When Rb4PbPa3O12 (Im-3m) is calculated with DFT (r2SCAN), the absorption of a small sphere in water (400 to 700 nm) is 2.6 μm²/μm³ and the absorption of a small sphere in water (700 to 1350 nm) is 4.5 μm²/μm³.
When AgZn6Al3 (P-3m1) is calculated with DFT (r2SCAN), the absorption of a small sphere in water (400 to 700 nm) is 5.3 μm²/μm³ and the absorption of a small sphere in water (700 to 1350 nm) is 1.3 μm²/μm³.
When Mg8GaSn2 (No. 12) is calculated with DFT (r2SCAN), the absorption of a small sphere in water (400 to 700 nm) is 8.6 μm²/μm³ and the absorption of a small sphere in water (700 to 1350 nm) is 3.6 μm²/μm³.
We ran DFT (r2SCAN) on Ca3Ag8 (No. 12) and found that its absorption of a small sphere in water (400 to 700 nm) is 41 μm²/μm³ and its absorption of a small sphere in water (700 to 1350 nm) is 4.3 μm²/μm³.
When Sr2Cu3Zn2 (No. 12) is calculated with DFT (r2SCAN), the absorption of a small sphere in water (400 to 700 nm) is 29 μm²/μm³ and the absorption of a small sphere in water (700 to 1350 nm) is 5.2 μm²/μm³.
We ran DFT (r2SCAN) on NbAuZn4 (No. 191) and found that its absorption of a small sphere in water (400 to 700 nm) is 15 μm²/μm³ and its absorption of a small sphere in water (700 to 1350 nm) is 6.6 μm²/μm³.
When Pt7InSb2 (No. 139) is calculated with DFT (r2SCAN), the absorption of a small sphere in water (400 to 700 nm) is 16 μm²/μm³ and the absorption of a small sphere in water (700 to 1350 nm) is 3.8 μm²/μm³.
When Hf2Ga2Al3 (C2/m) is calculated with DFT (r2SCAN), the absorption of a small sphere in water (400 to 700 nm) is 10 μm²/μm³ and the absorption of a small sphere in water (700 to 1350 nm) is 4.3 μm²/μm³.
When Sr2Pd6BiSb (C2/m) is calculated with DFT (r2SCAN), the absorption of a small sphere in water (400 to 700 nm) is 20 μm²/μm³ and the absorption of a small sphere in water (700 to 1350 nm) is 7.0 μm²/μm³.
We ran r²SCAN+rVV10 on LiSn3I8 (No. 166) and found that its absorption of a small sphere in water (400 to 700 nm) is 3.1 μm²/μm³ and its absorption of a small sphere in water (700 to 1350 nm) is 1.7 μm²/μm³.
When TiTe (P-6m2) is calculated with DFT (r2SCAN), the absorption of a small sphere in water (400 to 700 nm) is 12 μm²/μm³ and the absorption of a small sphere in water (700 to 1350 nm) is 5.1 μm²/μm³.
We ran DFT (r2SCAN) on TiTa2Mo (No. 123) and found that its absorption of a small sphere in water (400 to 700 nm) is 13 μm²/μm³ and its absorption of a small sphere in water (700 to 1350 nm) is 5.1 μm²/μm³.
We ran DFT (r2SCAN) on BaIn2Sn3 (No. 12) and found that its absorption of a small sphere in water (400 to 700 nm) is 11 μm²/μm³ and its absorption of a small sphere in water (700 to 1350 nm) is 2.9 μm²/μm³.
We ran DFT (r2SCAN) on BaPt2In2 (No. 139) and found that its absorption of a small sphere in water (400 to 700 nm) is 24 μm²/μm³ and its absorption of a small sphere in water (700 to 1350 nm) is 6.5 μm²/μm³.
When Mg4In3 (No. 139) is calculated with DFT (r2SCAN), the absorption of a small sphere in water (400 to 700 nm) is 5.1 μm²/μm³ and the absorption of a small sphere in water (700 to 1350 nm) is 1.5 μm²/μm³.
We ran DFT (r2SCAN) on Y3IrPd2Sn3 (No. 189) and found that its absorption of a small sphere in water (400 to 700 nm) is 12 μm²/μm³ and its absorption of a small sphere in water (700 to 1350 nm) is 4.4 μm²/μm³.